## Ag (Fm-3m), In-Mn pair (In on Ag's site and Mn on Ag's site), 108-site supercell, 2.97 Å apart, on lattice sites 2.90 Å apart, sharing 4 host neighbours
r2SCAN results
shortest Mn-Ag distance: 2.85 Å
displacement of Mn off the lattice site: 0.05 Å